Calculations on the reaction N-H* + MoO2Cl2 → N-MoO2Cl* + HCl at a full inhibitor layer of CF3COOH (bound by CF3COOH + NH2* → C2O2F3* + NH3; 3.4 per nm²) on a-Si₃N₄ with 4.3 NH₂/nm² and 4.3 NH/nm² (1.16 nm² supercell) with rev-vdW-DF2//r2SCAN+rVV10 (remark: not checked against measurements; its edge-sharing tetrahedra may be unusually reactive; one patch of a glass that a learned potential made; the slab has a lower form) yield a transition-state energy relative to the separated reactants of 0.76 eV, an E_a from the adsorbed state of 1.30 eV, a ΔE, separated reactants → adsorbed products of 0.48 eV and a ΔE_rxn (separated reactants → separated products) of 0.30 eV.
With rev-vdW-DF2, we obtain for the cyclo[CH(CH₂CH₃)CH₂CH₂CH₂CH₂] surface species on iridium (211) (remark: this method missed its lab check on binding energies) a harmonic free energy of adsorption at 10 Pa and 200 °C of 0.20 eV, a harmonic free energy of adsorption at 10 Pa and 300 °C of 0.47 eV and a harmonic free energy of adsorption at 10 Pa and 400 °C of 0.73 eV.
With optB88-vdW//rev-vdW-DF2, we obtain for the reaction Rh(acac)3* + O* → Rh(CH3C(O)CHC(CH2)O)(acac)2* + OH* on Rh(211) (acac: acetylacetonate) (remark: the same calculation in rev-vdW-DF2 missed its lab check) a transition-state energy relative to the separately adsorbed reactants of 1.30 eV.
Calculations on the reaction Ir(CH2CHCH2)3(g) + AlI3(g) + 3/2 H2(g) → IrAl(s) + 3 CH3CHCH2(g) + 3/2 I2(g) with ωB97M(2) with measured sublimation enthalpies and rev-vdW-DF2's formation energy of the solid (remark: the same calculation in ωB97M-V missed its lab check) yield a heat of reaction at 298 K (ΔH) of 0.08 eV.
With ωB97M-V//ωB97X-D3(BJ), we obtain for the gas-phase electron–CHClI₂ collision process yielding the CHI₂⁺ fragment ion, a neutral Cl atom and 2 free electrons a 0 K thermochemical threshold energy of 10.97 eV.
With r2SCAN+rVV10, we obtain for the reaction Si-O + H2O → Si-OH + H-O of one molecule with one Si-O bond in vitreous Na₂Si₂O₅ (one site chosen for a low-lying TS, bond length 1.57 Å, attacked Si neighbors: 4 O, leaving O neighbors: 1 Si + 3 Na, angles to the bond: 119°, 119°, 120°) (remark: this method missed its lab check on reaction energies; a learned potential made the glass; other bonds change too; the search is unsure in glasses with a metal; the attacked bond doesn't fully break) a Gibbs free energy of reaction at 25 °C with each gas at 1 bar of 0.22 eV, a Gibbs free energy of reaction at 400 °C with each gas at 1 bar of 0.87 eV and a Gibbs free energy of reaction at 900 °C with each gas at 1 bar of 1.70 eV.
Calculations on aqueous-phase [Si(C₂H₃O₂)(OH)₄]− (trigonal bipyramidal, singlet, ligand bound by 1 carboxyl O; ligand, in any protonation state: acetate) with ωB97M-V/SMD//B3LYP-D4 with no outer waters yield a WBI of the Si–O bond to the ligand's carboxyl group of 0.39, a min. Si–O(hydroxo) Wiberg bond order (WBO) of 0.59 and a Si–OH Wiberg bond order (highest value) of 0.72.
With B3LYP-D4/C-PCM, we obtain for the intermediate in the aqueous cleavage of the Ge-H bond of GeH(GeH3)2-H (a cluster model of germanium) by OH⁻ (6 further explicit waters, etchant at 1 mol/L, direct path with no adduct; at this point: with the bond broken and a new group on the center) an internuclear distance of the scissile Ge–H bond to the leaving group of 3.578 Å, a Ge–O distance to the incoming group of 1.838 Å and a ∠(new bond, bond to LG) of 39 deg.
With B2GP-PLYP-D3(BJ)//ωB97X-D3(BJ), we obtain for NH₂⁻ formation from gaseous B(NH₂)₃ by electron-induced ion-pair dissociation, leaving B(NH₂)₂⁺ (remark: not checked against measurements) a 0 K thermochemical threshold energy of 10.42 eV.
Calculations on the etch step (*Si)2(*SiH)Si(OH) + HF(g) + HF(g) → (*Si)(*SiH)SiF(OH) + *SiH + HF(g) (HF breaking the Si-Si back bond, with a second HF as the proton's relay) on Si(100)-(2×1) with one OH and one H on each dimer, all OH on the same side of the dimer row (1.18 nm² surface cell) with transition-state theory on ωB97M-V//r2SCAN+rVV10 (remark: r2SCAN+rVV10 missed its lab check on barriers) yield a log10 of the unimolecular rate constant in s⁻¹ at 25 °C, adsorbed state to transition state of -14.6, a log10 of the unimolecular rate constant in s⁻¹ at 250 °C, adsorbed state to transition state of -2.6 and a log10 of the unimolecular rate constant in s⁻¹ at 600 °C, adsorbed state to transition state of 3.9.
Calculations on the Si–O bond-breaking reaction of Si(OSiH₃)₂(OH)-OSiH₃ (SiO₂ cluster model) in water with NH₂OH as the O-nucleophile (3 additional explicit water molecules, 1 M etchant, associative mechanism) with r2SCAN-D4/SMD//B3LYP-D4 (remark: this method missed its lab check) yield a ΔG‡ at 25 °C (maximum rise in G from the reactants or any prior minimum) of 82.9 kJ mol⁻¹ and a log10(k_Eyring/s⁻¹) per bond at 25 °C with 1 mol/L etchant of -1.7.
Calculations on the aqueous cleavage of the Si-O bond of SiF-O at a corner of the cage Si4O6, whose other corners bear H (a cluster model of SiO2) by water (3 further explicit waters, in pure water, associative path) with ωB97M-V/SMD//B3LYP-D4 (remark: this method missed its lab check; the change with temperature is unreliable) yield a ΔG‡ at 80 °C (maximum rise in G from the reactants or any prior minimum) of 38.1 kJ mol⁻¹, a log10 of the Eyring rate constant per bond (s⁻¹) in pure water at 80 °C of 7.2, a ΔG‡ at 160 °C (maximum rise in G from the reactants or any prior minimum) of 50.5 kJ mol⁻¹ and a log10 of the Eyring rate constant per bond (s⁻¹) in pure water at 160 °C of 6.9.
With detailed balance with unit sticking on rev-vdW-DF2, we obtain for CO adsorbed on Si-terminated NbSi2(10-12) (remark: this method missed its lab check on binding energies) a log10 of the rate constant for desorption in s⁻¹ at 200 °C of 1.3, a log10 of the rate constant for desorption in s⁻¹ at 300 °C of 3.7 and a log10 of the rate constant for desorption in s⁻¹ at 400 °C of 5.4.
With a collision-limit estimate on PBE0-D3(BJ), we obtain for the gas-phase reaction In(allyl) → In + allyl (remark: not checked against measurements; spin-orbit coupling is treated only roughly) an upper-limit estimate of log10(k_∞ / s⁻¹) at T = 200 °C of -3.8, an upper-limit estimate of log10(k_∞ / s⁻¹) at T = 300 °C of -0.4 and an upper-limit estimate of log10(k_∞ / s⁻¹) at T = 400 °C of 2.0.
With non-spin-polarized r2SCAN+rVV10//rev-vdW-DF2 in VASP, we obtain for the reaction AlCl3* → AlCl2* + Cl* on Mo(111) (remark: the same calculation in rev-vdW-DF2 missed its lab check; these minima needn't be the lowest) a ΔE‡_fwd relative to the local minimum adjoining the TS on the reactant side of 0.298 eV and a reverse activation barrier from the local minimum immediately after the transition state of 0.300 eV.
Calculations on wurtzite GaN containing 8.33 at.% lanthanum relative to total cations ((0001) film biaxially strained by +2%, one Ga₄₄La₄N₄₈ SQS, P reversal in 48 f.u., lowest path found, path unconstrained) with DFT (PBEsol) (remark: not checked against measurements) yield a polarisation switching barrier of 76.8 meV per formula unit.
With HSE06 on r2SCAN+rVV10 geometries, we obtain for Dy-doped polar orthorhombic Hf₀.₅Zr₀.₅O₂ (Pca2₁) with Dy on 12.5% of cation sites and charge-compensating vacancies on 3.12% of O sites (0 GPa, one Hf₁₄Zr₁₄Dy₄O₆₂ quasirandom supercell, lowest of the unconstrained ferroelectric switching paths found, 32 formula units) (remark: 4f levels left out) a theoretical energy gap (at the transition state) of 4.97 eV.
With PBE0-D3(BJ)//ωB97X-D3(BJ), we obtain for the gas-phase dissociative electron attachment e⁻ + CoOCl2 → CoCl2 + O⁻ (remark: not checked against measurements) a 0 K thermochemical threshold energy of 0.30 eV.
Calculations on one Au atom on free-standing pristine graphene, at 6% biaxial tension (where it lands) with r2SCAN+rVV10 (remark: this method missed its lab check) yield a magnitude of z relative to the sheet midplane of 2.29 Å.
Calculations on the homogeneous gas-phase protolytic reaction between RuOF₄ and N₂H₄ producing RuO(NH₂NH)F₃ and HF with r2SCAN-D4//ωB97X-D3(BJ) (remark: the same calculation in ωB97M-V missed its lab check on activation energies) yield a 298 K activation enthalpy for the singlet channel measured from the separated-reactant asymptote of -93.6 kJ mol⁻¹.
Calculations on the gas-phase ion-pair formation e⁻ + AlCl(NMe2) → AlCl⁻ + NMe2⁺ + e⁻ with r2SCAN-D4//ωB97X-D3(BJ) (remark: not checked against measurements; a ground state's spin is unsure; the ion is taken intact, though it has a lower isomer) yield a 0 K thermochemical threshold energy of 10.31 eV.
Calculations on an O atom (bonded to 1 Ga and 3 Zn at 1.89 to 2.03 Å) in amorphous multicomponent oxide with In, Ga and Zn cations in a mole ratio of 4:2:3 (defect-free, melt-quenched sample 2) with DFT (r2SCAN) (remark: such values missed their lab check; a learned potential made the glass) yield a ¹⁷O quadrupolar coupling constant C_Q of -1.79 MHz and a η (EFG) of 0.48.
With HSE06 (relaxed in HSE06), we obtain for interstitial H in amorphous InGaZnO4 (cooled at 270 K/ps) (168-atom sample no. 1, Fermi level at the conduction band minimum, against ½H2) (remark: a learned potential made the glass; not checked against measurements) a formation energy of the energetically most favourable site, charge +1 of -0.91 eV, a defect formation energy at the lowest-energy site (q = -1, only the hydride counted for q = -1) of 0.52 eV and an E_form at the most stable site (OH beside 2 trapped e⁻, q = -1) of 0.18 eV.
With rev-vdW-DF2, we obtain for SiH₂OH on Ru(0001) (remark: a bond is so stretched that an adsorbate may be little more than its pieces; some starts fell apart, so it may be short-lived) a net Bader charge of the adsorbate of 0.23 e, a ΔΦ upon adsorption (1 adsorbate per 1.02 nm²) of -0.40 eV and a highest harmonic vibrational frequency of the adsorbate of 3719 1/cm.
With r2SCAN+rVV10, we obtain for α-quartz SiO2(0001) with 9.7 geminal silanols per nm², after adsorbing 4.2 HF per nm² (1.44 nm² cell) (remark: a rebuilt layer, which a real surface needn't reach; from a provisional projection) an initial-state average ICOHP of the back bonds to O left unbroken, for surface Si that gains 1 added F neighbours of -8.92 eV and a bond-averaged ICOHP for intact back bonds from surface Si with 1 added F to neighboring O, after modification of -9.14 eV.
With rev-vdW-DF2//r2SCAN+rVV10, we obtain for the reaction RuCp2 → C10H9Ru* + H* (by C-H scission; RuCp2 = bis(cyclopentadienyl)ruthenium) on bare W(110) (1.13 nm² cell) (remark: r2SCAN+rVV10 missed its lab check on barriers; crowded by its periodic images) a transition-state energy relative to the separated reactants of -2.89 eV.
Calculations on dissociative ionization of gaseous VCl₃(NCO) by electron impact to give VCl₃ + NCO⁺ + 2 e⁻ with B2GP-PLYP-D3(BJ)//ωB97X-D3(BJ) (remark: not checked against measurements) yield a 0 K thermochemical threshold energy of 15.34 eV.
With DFT (r2SCAN), we obtain for an O atom (of a hydroxyl; neighbours Zn at 2.14 Å (which has 4 O), In at 2.19 Å (5 O), In at 2.23 Å (6 O); H at 1.022 Å; 1.02 Å from the defect) at interstitial H (charge -1; as a hydroxyl; nearest metals Zn at 2.5 Å, In at 2.6 Å, In at 2.7 Å, Zn at 2.8 Å and In at 2.8 Å) in In-Zn-O in the amorphous phase (In:Zn at. ratio 1:1) (remark: not checked against measurements; a learned potential made the glass; it may ionize in a larger cell; metals trap two of the electrons, and in HSE06 such forms are almost never as stable as charge +1; includes a lasting rearrangement of the glass; without the cell's charged background, about 0.2 eV higher per unit of positive charge; with the core hole its sign may differ) an initial-state O 1s binding energy relative to the average for oxygen in the defect-free film of 0.36 eV and an initial-state O 1s core-level binding energy shift relative to the same atom in the defect-free structure of 0.31 eV.
With r2SCAN+rVV10, we obtain for Si in place of Hf at the 180° domain wall on (110) in polar orthorhombic (Pca21) Hf0.5Zr0.5O2 (with the tetragonal pattern reversed and the polar layers in register, cations ordered in planes that alternate along c, charge 0, defect at (0, 0, 0) of the non-polar parent's cell, one defect per 74 Å² of wall) (remark: not checked against measurements; the wall is held partway through a step, so it depends on the defects' spacing) a defect binding energy at the domain wall, where positive values favor binding of 0.379 eV.
Calculations on an isolated neutral Rb–Re atom pair (lowest state found, referenced to the free atoms) with scalar-relativistic CCSD(T) (remark: not checked against measurements; lacks spin-orbit coupling, which matters here) yield an energy relative to the separated atoms at R = 1.1 Å of 146.8 eV, an energy relative to the separated atoms at R = 1.2 Å of 95.36 eV, an energy relative to the separated atoms at R = 1.3 Å of 62.93 eV, an energy relative to the separated atoms at R = 1.4 Å of 42.09 eV, an energy relative to the separated atoms at R = 1.5 Å of 28.25 eV and an energy relative to the separated atoms at R = 1.6 Å of 18.90 eV.
With r2SCAN+rVV10, we obtain for gadolinium-doped ZrO₂, monoclinic P21/c polymorph, 6.25% cation-site substitution, 1.56% of O sites vacant as compensation (polar-phase (001) in-plane lattice, ε_∥ = -3%, this phase in its lowest-energy epitaxial orientation, single quasirandom Zr₃₀Gd₂O₆₃ supercell) (remark: not checked against measurements; the monoclinic phase is strongly distorted) a mean static dielectric constant at fixed strain of 19.4, a zero-frequency out-of-plane permittivity, strain-clamped, with the long axis along the film normal and an in-plane twofold axis of 16.6, a mean optical dielectric constant of 4.82, a lowest principal low-frequency permittivity at constant strain, electronic plus ionic of 16.5, an intermediate principal static dielectric constant (strain-clamped) of 19.8 and a largest principal static dielectric constant at fixed strain of 22.0.
With r2SCAN+SOC, we obtain for SrAg₂ in Imma (r²SCAN geometry, a < b < c setting) a ballistic-limit conductance per cross-sectional area, current crossing the (111) plane of 0.423 ×10¹⁵ S/m².